r2SCAN meta-GGA gives tetragonal AlCd2CuTe4 (I-42m) a lowest zone-center optical phonon frequency (negative if imaginary) of 46.22 1/cm.

MACE-MPA-0 (machine-learned potential) predicts that monoclinic Cu2MnS3SeSi (Cm) has a lowest zone-center optical phonon frequency (negative if imaginary) of 68.74 1/cm.

N12 predicts that trigonal O6SrTeZr (P312) has a lowest zone-center optical phonon frequency (negative if imaginary) of 94.83 1/cm, an average high-frequency dielectric constant of 3.527, a directionally averaged long-wavelength refractive index of 1.878 and a linear birefringence (e-ray index minus o-ray index) of -0.264.

WC predicts that SrSi2 (P4332) has a lowest zone-center optical phonon frequency (negative if imaginary) of 58.09 1/cm.

MACE-MPA-0 (machine-learned potential) predicts that tetragonal Li2MgSe4Sn (I-4) has a lowest zone-center optical phonon frequency (negative if imaginary) of 64.87 1/cm.

rVV10 gives monoclinic C7H4I2Se (P2_1/m) a lowest zone-center optical phonon frequency (negative if imaginary) of 16.46 1/cm.

PET-OMat-S+D3(BJ) (machine-learned potential) predicts that Ga2TeSe (P63mc) (+1.6% biaxial strain in the (0001) plane, other dimensions held) has a lowest zone-center optical phonon frequency (negative if imaginary) of 16.25 1/cm.

DFT (PBEsol) gives orthorhombic Fe7Mn (Pmmm) a lowest zone-center optical phonon frequency (negative if imaginary) of 121.7 1/cm.

SOGGA gives Pb2AlBiO6 (Fm-3m) a lowest zone-center optical phonon frequency (negative if imaginary) of -159.6 1/cm.

SevenNet-0 (machine-learned potential) predicts that tetragonal As4Ir3La2Mn (P-4m2) has a lowest zone-center optical phonon frequency (negative if imaginary) of 26.01 1/cm.

PET-OMAD-S+D3(BJ) (machine-learned potential) gives orthorhombic C7H13Cl2N (P2_12_12_1) a lowest zone-center optical phonon frequency (negative if imaginary) of 33.73 1/cm.

SevenNet-l3i5+D3(BJ) (machine-learned potential) predicts that monoclinic CsGaSe2 (C2/c) has a lowest zone-center optical phonon frequency (negative if imaginary) of 26.42 1/cm.

r2SCAN meta-GGA predicts that TaNbMo2 (Pmmm) has a lowest zone-center optical phonon frequency (negative if imaginary) of 154.7 1/cm.

SevenNet-l3i5 (machine-learned potential) predicts that cubic AlNbO6Pb2 (Fm-3m) has a lowest zone-center optical phonon frequency (negative if imaginary) of -32.62 1/cm.

DFT (PBEsol) gives trigonal CoNi2Sn3 (P-3m1) a lowest zone-center optical phonon frequency (negative if imaginary) of 56.67 1/cm.

r2SCAN meta-GGA predicts that tetragonal palladium difluoride has a lowest zone-center optical phonon frequency (negative if imaginary) of -174.6 1/cm.

rVV10 predicts that SnPAs2 (R3m) has a lowest zone-center optical phonon frequency (negative if imaginary) of 37.88 1/cm.

EAM (force field) gives tetragonal Co2PdPt (P4/mmm) a lowest zone-center optical phonon frequency (negative if imaginary) of 57.67 1/cm.

PET-OMAD-S (machine-learned potential) predicts that rhombohedral CaMoO8Tl2W (R3m) has a lowest zone-center optical phonon frequency (negative if imaginary) of 26.05 1/cm.

PET-OMat-S (machine-learned potential) predicts that hexagonal BaPdSb (P6_3/mmc) has a lowest zone-center optical phonon frequency (negative if imaginary) of 46.54 1/cm.

r2SCAN meta-GGA predicts that monoclinic BiCs2O4Sb (C2) has a lowest zone-center optical phonon frequency (negative if imaginary) of 45.53 1/cm, an average high-frequency dielectric constant of 3.519 and a directionally averaged long-wavelength refractive index of 1.876.

PET-OMat-S (machine-learned potential) gives rhombohedral Co6Fe2NiSc3 (R-3m) a lowest zone-center optical phonon frequency (negative if imaginary) of 97.20 1/cm.

PET-OMat-S (machine-learned potential) predicts that cubic Cr6IrRh (Pm-3) has a lowest zone-center optical phonon frequency (negative if imaginary) of 111.8 1/cm.

optB88-vdW gives tetragonal Au2InSb (P4/mmm) a lowest zone-center optical phonon frequency (negative if imaginary) of 20.69 1/cm.